Computed values

Fr2NaScF6 [Fm-3m]; r2SCAN; shortest Sc–F bond length: 2.04 angstrom; shortest Na–F bond length: 2.44 angstrom; shortest Fr–F bond length: 3.17 angstrom
tetragonal Au2 Mn1 Pd1 [I-4m2]; r2SCAN; shortest Mn–Au bond length: 2.84 angstrom; shortest Pd–Au bond length: 2.84 angstrom
Fr2RbAmF6 [R-3m]; r2SCAN; shortest Am–F bond length: 2.27 angstrom; shortest Rb–F bond length: 2.69 angstrom; shortest Fr–F bond length: 3.23 angstrom
Mg2ZnGa9 [P4/mmm]; r2SCAN; closest Ga–Ga contact distance: 2.88 angstrom; shortest Zn–Ga bond length: 2.88 angstrom; shortest Mg–Ga bond length: 2.90 angstrom
orthorhombic Cu3 P4 Sr2 [Ibam]; r2SCAN; closest P–P contact distance: 2.23 angstrom; shortest Cu–P bond length: 2.32 angstrom; shortest Sr–P bond length: 3.10 angstrom
triclinic At2 Hg3 Sb2 [P-1]; r2SCAN+rVV10; shortest Hg–Sb bond length: 2.70 angstrom; shortest Hg–At bond length: 2.86 angstrom
NiGa3 [Cmcm]; r2SCAN; shortest Ni–Ga bond length: 2.43 angstrom
triclinic Ca1 K2 O7 V2 [P-1]; r2SCAN; shortest V–O bond length: 1.66 angstrom; shortest Ca–O bond length: 2.31 angstrom; shortest K–O bond length: 2.68 angstrom
Mg4Pt3Zn [I4/mmm]; r2SCAN; shortest Mg–Pt bond length: 2.71 angstrom; shortest Mg–Zn bond length: 2.79 angstrom
Zr2O [P-31m]; r2SCAN; shortest Zr–O bond length: 2.27 angstrom
orthorhombic Co1 H6 K3 [Pnma]; r2SCAN; shortest Co–H bond length: 1.53 angstrom; shortest K–H bond length: 2.49 angstrom
Ca3BiN [P63/mmc]; r2SCAN+rVV10; shortest Ca–N bond length: 2.34 angstrom; shortest Ca–Bi bond length: 3.45 angstrom
tetragonal strontium thioaluminate [I422]; r2SCAN; shortest Al–S bond length: 2.26 angstrom; shortest Sr–S bond length: 3.17 angstrom
rhombohedral KCmO2 [R-3m]; r2SCAN; nearest-neighbour distance d(Cm–O): 2.39 angstrom; shortest K–O bond length: 2.82 angstrom
orthorhombic B4 Eu3 H12 O3 [Cmc2_1]; r2SCAN; shortest H–B bond length: 1.22 angstrom; shortest B–O bond length: 1.38 angstrom; shortest Eu–O bond length: 2.43 angstrom
BaAl2Sn2 [P4/nmm]; r2SCAN; shortest Al–Sn bond length: 2.76 angstrom; shortest Ba–Sn bond length: 3.68 angstrom
orthorhombic As1 In1 Ni3 [Pbcm]; r2SCAN; shortest Ni–As bond length: 2.34 angstrom; shortest Ni–In bond length: 2.63 angstrom
C15H10BrClO3S [P-1]; r2SCAN+rVV10; shortest C–H bond length: 1.08 angstrom; shortest C–O bond length: 1.36 angstrom; closest C–C contact distance: 1.37 angstrom; shortest O–S bond length: 1.44 angstrom; shortest C–Cl bond length: 1.74 angstrom; shortest C–Br bond length: 1.89 angstrom
monoclinic As2 La1 Sb1 [Cm]; r2SCAN+rVV10; shortest Sb–As bond length: 2.57 angstrom; shortest La–As bond length: 3.07 angstrom
orthorhombic Ca2 Pt3 [Cmce]; r2SCAN; closest Pt–Pt contact distance: 2.63 angstrom; shortest Ca–Pt bond length: 2.99 angstrom
tetragonal RaMn2Cm2O7 [I4/mmm]; r2SCAN+U; shortest Mn–O bond length: 1.98 angstrom; nearest-neighbour distance d(Cm–O): 2.25 angstrom; shortest Ra–O bond length: 2.79 angstrom
rhombohedral Co1 La6 Pd1 Rh2 [R3]; r2SCAN; shortest La–Co bond length: 2.76 angstrom; shortest La–Rh bond length: 2.87 angstrom; shortest La–Pd bond length: 2.98 angstrom
LaAg2In2 [I4/mmm]; r2SCAN; shortest Ag–In bond length: 2.74 angstrom; shortest La–In bond length: 3.60 angstrom
cubic Fe1 Li1 Si1 V1 [F-43m]; r2SCAN; shortest Li–Si bond length: 2.42 angstrom; shortest Li–V bond length: 2.42 angstrom; shortest V–Fe bond length: 2.42 angstrom
orthorhombic Co3 Ge5 Sm2 [Ibam]; r2SCAN; shortest Co–Ge bond length: 2.31 angstrom; shortest Sm–Ge bond length: 2.89 angstrom
Sc3Ir2Pt [P4/mmm]; r2SCAN; shortest Sc–Ir bond length: 2.78 angstrom; shortest Sc–Pt bond length: 2.83 angstrom
AgBi [P21/m]; r2SCAN+rVV10; closest Ag–Ag contact distance: 2.83 angstrom; shortest Ag–Bi bond length: 2.95 angstrom
trigonal Au2 Ga2 Mg1 Sr1 [P-3m1]; r2SCAN; shortest Au–Ga bond length: 2.57 angstrom; shortest Mg–Au bond length: 2.93 angstrom; shortest Sr–Ga bond length: 3.42 angstrom
hexagonal Ge1 N2 Sc3 [P6_3/mmc]; r2SCAN; shortest Sc–N bond length: 2.19 angstrom; shortest Sc–Ge bond length: 2.87 angstrom
orthorhombic Mn4 Sc1 Si2 [Cmmm]; r2SCAN; closest Si–Si contact distance: 2.31 angstrom; shortest Mn–Si bond length: 2.38 angstrom; shortest Sc–Si bond length: 2.93 angstrom
monoclinic B1 Cu5 Pd4 [C2/m]; r2SCAN; shortest Pd–B bond length: 2.05 angstrom; closest Cu–Cu contact distance: 2.51 angstrom; shortest Pd–Cu bond length: 2.55 angstrom
tetragonal In1 Rh3 Sc2 [P4/mmm]; r2SCAN; shortest Sc–Rh bond length: 2.76 angstrom; shortest Rh–In bond length: 2.79 angstrom